Simulation summary

Compound, Space group, System, Theory, Energy of formation [eV per atom], lab value
SnK2CsBS5, "P-1, No. 2", -, r2SCAN+rVV10, -1.06, -
Nb2Ti4S9, "P-3m1, No. 164", -, r2SCAN+rVV10, -1.41, -
CoSrAs, "P2_13, No. 198", -, r²SCAN, -0.61, -
Ti6N7, P-3m1, -, r²SCAN, -1.71, -
NbNaO2, "P-6m2, No. 187", -, r²SCAN, -2.45, -
Be4NiCo3, "Im-3m, No. 229", -, r²SCAN, -0.26, -
Bi3Co, "P2_1/c, No. 14", -, r2SCAN+rVV10, 0.13, -
GaHg2AgTe4, "I-42m, No. 121", -, HSE06+D3, -0.25, -
NaLu2AgO4, P-3m1, -, r2SCAN+rVV10, -2.79, -
SnSrAs2, "Fdd2, No. 43", -, r2SCANh, -0.72, -
Ru3Ti2Sb, "P-3m1, No. 164", -, r²SCAN, -0.60, -
CsHf20HTe8, Pmm2, -, r2SCAN+rVV10, -0.49, -
CoTi4P6O24, "R-3, No. 148", -, r2SCAN+U, -2.75, -
VO2(M1), P21/c, -, r2SCAN+U, -2.46, formation enthalpy -714.1 kJ/mol (298 K)
Li5Mn3N3, P-62m, -, r²SCAN, -0.53, -
NiTa, "R-3m, No. 166", -, r²SCAN, -0.26, -
AlSi2Te, P-3m1, -, r2SCAN+D4, -0.21, -
copper(II) metavanadate, "P-1, No. 2", -, HSE06, -2.03, -
Ga19B5N24, P1, no spin, r²SCAN, -0.62, -
Cr2Al2FeMgO8, "Imm2, No. 44", -, r²SCAN, -2.69, -
ordered Hf0.5Zr0.5N, "P6_3/mmc, No. 194", -, r²SCAN, -1.97, -
Al3TeSeS, "P1, No. 1", -, HSEsol, -0.75, -
Be4CuTe3SeI, "P1, No. 1", -, HSE06, -0.49, -
TlKTe2, "I4/mcm, No. 140", -, r2SCAN+rVV10, -0.66, -
germanium(IV) oxide, "Ia-3d, No. 230", -, r²SCAN, -1.61, "GeO2 (hexagonal, P3121): formation enthalpy -551 kJ/mol (298 K)"
plumbic oxide, "Pnma, No. 62", -, r²SCAN, -0.90, "PbO2 (plattnerite, P42/mnm): formation enthalpy -277.4 kJ/mol (298.15 K)"
LiY4AlSi2, C2/m, -, r²SCAN, -0.55, -
Zn2CuNi12V, "P4/mmm, No. 123", -, r²SCAN, -0.11, -
Mo3TaHfY23O48, "P1, No. 1", -, r²SCAN, -3.61, -
Al2ZnSiN4, "I-4, No. 82", -, r²SCAN, -1.26, -
CaAs2O6, C2/c, -, r²SCAN, -1.84, -
MoWTeSe3, "P3m1, No. 156", -, HSE06, -0.54, -